amorphous In-Ga-Zn-O (In:Ga:Zn = 1:1:4), O atom (bonded to 2 In and 2 Zn; 2.58 Å from the defect) at an O vacancy (charge +2; the missing O was bonded to 1 In, 1 Ga and 2 Zn; nearest metals Zn at 2.6 Å, In at 2.6 Å, Ga at 2.7 Å, Zn at 2.8 Å and Ga at 3.2 Å) by r2SCAN (remark: such values missed their lab check; a learned potential made the glass) => ¹⁷O quadrupolar coupling constant C_Q -3.03 MHz, asymmetry parameter η of the electric field gradient tensor 0.27
tetragonal (P4mm) PbTiO<sub>3</sub>(001) sandwiched between short-circuited Cr(001) electrodes, 16 cation planes thick, ending in TiO2 below and PbO above, bcc Cr strained to fit the film, abrupt single-domain model, polarized away from the top interface, planes counted from the interface that the polarization points away from by r2SCAN+rVV10 (remark: not checked against measurements) => layer-projected DOS at the Fermi energy, cation layer 13 0.0082 per eV per cation, layer-projected DOS at the Fermi energy, cation layer 14 0.58 per eV per cation, layer-projected DOS at the Fermi energy, cation layer 15 0.083 per eV per cation, layer-projected DOS at the Fermi energy, cation layer 16 0.41 per eV per cation
amorphous InGaO_x (In/Ga = 1/1), O atom (neighbours In at 2.15 Å (which has 5 O), In at 2.15 Å (6 O), In at 2.15 Å (5 O)), defect-free, melt-quenched sample 6, broadened by 1 eV, energy scale aligned to the experimental peak of ZnO by r2SCAN with a full core hole (remark: such values missed their lab check; a learned potential made the glass) => O K-edge absorption threshold (taken at a cross-section of 0.25 Mb) 531.65 eV, O K-edge XAS centroid (528–548 eV) 537.84 eV, photon energy of the 1st of 3 absorption maxima at the oxygen K edge 533.3 eV, O K-edge photoabsorption peak location (no. 2 of 3) 536.3 eV, energy of the 3rd of 3 absorption maxima at the oxygen K edge 538.3 eV
Si(100)-(2×1), with one H on each dimer atom, C atom (in C7H9Mn; bonded to 3 C and Mn) of the adsorbed product of the step Si-H* + Mn(EtCp)2 → Si-Mn(EtCp)* + EtCpH, coverage 0.85 per nm² by PBEsol ΔSCF on r2SCAN+rVV10 geometries (remark: not checked against measurements; the free molecule's spin state is unsure; the product may have lower forms) => C 1s binding energy shift relative to C bonded to 4 H in gas-phase CH<sub>4</sub> -1.17 eV
Si(CH<sub>3</sub>)(OH)<sub>2</sub>–OSiH<sub>3</sub> + HF (aqueous Si–O cleavage, low-k organosilicate cluster model), no added explicit waters, c(etchant) = 1 mol dm⁻³, via an associative pathway by r2SCAN-D4/SMD//B3LYP-D4 (remark: this method missed its lab check) => free energy of the pre-reaction complex with respect to the isolated reactants at 25 °C -0.1 kJ mol⁻¹, Gibbs free energy difference ΔG at 25 °C of transition state 1 (Si-F formation accompanied by H transfer) with respect to the sum of the isolated reactants 91.7 kJ mol⁻¹, free energy of the adduct intermediate relative to the isolated reactants at 25 °C 49.0 kJ mol⁻¹, ΔG‡ of the second TS (Si–O scission with H transfer, 25 °C) measured from the separated reactants 84.0 kJ mol⁻¹, ΔG of the product complex vs. separated reactants (25 °C) -14.8 kJ mol⁻¹
Σ25 (710)[001] symmetric tilt grain boundary in β-Sn by RPBE (remark: not checked against measurements; may depend on the cell's size; the boundary is a wide layer) => work of separation of the interface 0.41 J/m²
baddeleyite-type hafnium oxide, Hf-site Ca (Ca<sub>Hf</sub>), q = -1, S = 1/2, approximately C1 symmetry by PBEsol on HSE06 geometries (remark: this charge is never the stable one) => total spin-up minus spin-down population of the Ca atoms 0.00 electrons, total spin-up minus spin-down population of the Hf atoms -0.04 electrons, total spin-up minus spin-down population of the O atoms 1.04 electrons
aqueous cleavage of the Si-O bond of Si(OH)-O at a corner of the prism Si6O9, on the edge between its two triangles, whose other corners bear H (a cluster model of SiO2) by water (helped by H3PO4), 3 additional explicit H₂O, etchant at 1 mol L⁻¹, associative reaction path by r2SCAN-D4/SMD//B3LYP-D4 (remark: this method missed its lab check) => ΔG of the product complex vs. separated reactants (25 °C) 14.4 kJ mol⁻¹
one additional O atom incorporated in an amorphous NbN matrix, before zero-point correction, for one supercell, atom in its lowest-energy position 2.09 Å, 2.15 Å, 2.25 Å and 2.39 Å from four nearby Nb atoms by RPBE on rescaled r2SCAN geometries (remark: not checked against measurements; a most stable site has a host atom moved to another place, and a lower one may have been missed; a learned potential made the glass) => dissolution energy per atom from gaseous triplet O<sub>2</sub> at the most stable site -3.27 eV
diffusive transport of titanium in the bulk of ruthenium by PBEsol (remark: the same calculation in r2SCAN missed its lab check) => substitutional Ti energy relative to the most stable Ti site there 0.00 eV, ΔE(Ti_Ru–V_Ru) vs. the lowest-energy Ti configuration there 2.97 eV
cubic titanium nitride (space group Fm-3m, cubic), freestanding 1.58-nm-diameter nanowire oriented along the [110] direction, wire stoichiometry Ti<sub>31</sub>N<sub>31</sub>, 62 atoms in the 1D unit cell by r2SCAN (remark: magnetic here, unlike the bulk, perhaps spuriously) => average relaxation-induced bond strain with respect to the ideal as-cut geometry -1.0 %, maximum wire width measured from nucleus to nucleus 15.2 Å
Si(OH)<sub>2</sub>F–OSiH<sub>3</sub> + H2O (aqueous Si–O cleavage, SiO<sub>2</sub> cluster model), no added explicit waters, c(etchant) = 1 mol dm⁻³, via an associative pathway by PBE0-D3(BJ)/SMD//B3LYP-D4 (remark: this method missed its lab check; the change with temperature is unreliable) => log₁₀(k<sub>TST</sub>/s⁻¹) per bond (pure H₂O, 80 °C) -6.1, log₁₀(k<sub>TST</sub>/s⁻¹) per bond (pure H₂O, 160 °C) -3.5
Ge(100)-(2×1):F with one F on each dimer atom, etch step (*Ge)2GeF2 + Cl(g) → (*Ge)GeClF2 + *Ge• (Cl• breaking the Ge-Ge back bond; once the site has reacted with 1 F2), in-plane supercell area: 1.28 nm2 by r2SCAN+rVV10 (remark: not checked against measurements; without the halogen atom's spin-orbit coupling) => minimum ΔE<sub>rxn</sub> over the sites sampled (separated reactants → product) -1.86 eV
the reactant complex of the gas-phase protolysis Ta(CH3)Cl2F2 + HF → TaCl2F3 + CH4, singlet by ωB97X-D3(BJ) => scissile Ta–C bond distance 2.13 Å, Ta–C Mayer BO (bond cleaved in the reaction) 1.08, scissile H–F bond distance 0.95 Å, H–F Mayer BO (bond cleaved in the reaction) 0.86, Ta-F bond distance (bond that forms during the reaction) 2.42 Å, MBO(Ta–F) for the bond formed during the reaction 0.23
amorphous In-Ga-Zn-O (In:Ga:Zn = 1:4:1), O atom (bonded to 3 Ga; 3.25 Å from the defect) at interstitial H (charge -1; as a hydroxyl; nearest metals Ga at 2.4 Å, Ga at 2.5 Å, Ga at 2.6 Å, Ga at 3.0 Å and In at 3.1 Å) by r2SCAN (remark: not checked against measurements; a learned potential made the glass; metals trap two of the electrons, and in HSE06 such forms are almost never as stable as charge +1; without the cell's charged background, about 0.2 eV higher per unit of positive charge; with the core hole its sign may differ) => O 1s binding energy shift in the initial-state approximation, relative to the O mean in the pristine film 0.02 eV, initial-state oxygen 1s core-electron binding energy minus that of the same atom without the defect 0.13 eV
c-boron nitride, C–O defect pair (C<sub>B</sub>–O<sub>N</sub>), charge +1, spin 1/2, about C3v symmetry, nucleus: B with 4 N at 1.54 to 1.58 Å, 2.33 Å from the atom with the most spin, mean of 3 alike by HSE06 (remark: in a test radical the isotropic part was over 25% off the all-electron value) => principal ¹¹B hyperfine coupling constant of smallest magnitude 21.9 MHz, principal ¹¹B hyperfine coupling constant with the second-largest absolute value 23.3 MHz, ¹¹B hyperfine tensor eigenvalue of largest magnitude 30.0 MHz, core spin-polarisation contribution to the ¹¹B Fermi contact term -1.53 MHz
reduced-density amorphous InGaZnO<sub>4</sub> (ρ = 5.24 g cm⁻³), O atom (neighbours Ga at 1.86 Å (which has 4 O), Zn at 1.99 Å (5 O), Zn at 2.06 Å (5 O), In at 2.34 Å (6 O)), defect-free, melt-quenched sample 5, broadened by 1 eV, energy scale aligned to the experimental peak of ZnO by LAK with a full core hole on r2SCAN geometries (remark: not checked against measurements; a learned potential made the glass) => peak absorption cross section at the oxygen K edge (1st peak out of 2) 1.07 Mb, σ<sub>abs</sub> at O K-edge peak 2 of 2 0.84 Mb
amorphous GaZnO_x (Ga/Zn = 1/2), O atom (bonded to 4 Zn; to 3 Zn without the defect; 3.15 Å from the defect) at an O vacancy holding one H (charge +1; as H on metal; the missing O was bonded to 2 Ga and 1 Zn; nearest metals Ga at 2.1 Å, Zn at 2.3 Å, Ga at 2.4 Å, Ga at 3.0 Å and Zn at 3.2 Å) by r2SCAN (remark: such values missed their lab check; a learned potential made the glass; includes a lasting rearrangement of the glass) => ¹⁷O quadrupolar coupling constant C_Q 1.67 MHz, asymmetry parameter η of the electric field gradient tensor 0.37
amorphous phase of GeSe<sub>2</sub>, reaction Ge-Se + HF → Ge-F + H-Se of one molecule with one Ge-Se bond, for one representative 2.37 Å Ge–Se bond, attacked Ge coordinated by 4 Se, leaving Se by 2 Ge, Ge–Se–Ge angle 98° by PBE0-D3(BJ) on r2SCAN+rVV10 geometries (remark: a learned potential made the glass) => calculated band gap at Γ of the host cell before the molecule is added 2.25 eV, calculated HOMO–LUMO gap of the reactant-complex cell at Γ 2.20 eV, calculated supercell band gap at Γ in the product state 2.26 eV
gas-phase dissociation Ti(NCO)(NMe2)3 → Ti(NMe2)3 + NCO by B2GP-PLYP-D3(BJ)//ωB97X-D3(BJ) (remark: not checked against measurements) => bond strength (BDE, 0 K) 5.33 eV
short-circuited VN(001)/KNbO<sub>3</sub>(001)/VN(001) heterostructure with KNbO<sub>3</sub> in the tetragonal P4mm phase, 16 cation planes thick, ending in NbO2 below and KO above, rock-salt VN strained to fit the film, started as one domain, polarized toward the top interface, polarity named as it started, planes counted from the interface that the polarization points away from by r2SCAN+rVV10 (remark: not checked against measurements; the film split into two opposed domains, so its polarization and field are only means) => cation ⟨q<sub>Bader</sub>⟩ in cation layer 1 2.69 e, cation ⟨q<sub>Bader</sub>⟩ in cation layer 2 0.83 e, cation ⟨q<sub>Bader</sub>⟩ in cation layer 3 2.80 e, cation ⟨q<sub>Bader</sub>⟩ in cation layer 4 0.83 e, cation ⟨q<sub>Bader</sub>⟩ in cation layer 5 2.81 e, cation ⟨q<sub>Bader</sub>⟩ in cation layer 6 0.83 e
second intermediate in the aqueous cleavage of the Si-N bond of Si(OSiH3)(NH2)2-NHSiH3 (a cluster model of silicon oxynitride) by HF with H3PO4, 3 further explicit waters, etchant at 1 mol/L, its parts already together, associative path; at this point: adduct by B3LYP-D4/C-PCM => Si–N(leaving group) distance 1.710 Å, d(Si–F) of the new bond 1.712 Å, ∠(new ligand–central atom–leaving group) 92 degrees
alpha-alumina, Y–O defect pair (Y<sub>Al</sub>–O<sub>i</sub>), C1 geometry, q = 0 by r2SCAN => O–O bond length at the defect 1.421 Å, total magnetic moment (spin contribution) 0 μB
ZrO<sub>2</sub>, tetragonal, S.G. P42/nmc, C on 1.56% of anion sites, compensating O vacancies on 1.56% of O sites, Zr<sub>32</sub>CO<sub>62</sub> periodic cell, no epitaxial constraint, relaxed lattice by r2SCAN+rVV10 (remark: not checked against measurements) => bulk modulus K (VRH) 196 GPa, isotropic aggregate shear modulus, (G<sub>V</sub> + G<sub>R</sub>)/2 71 GPa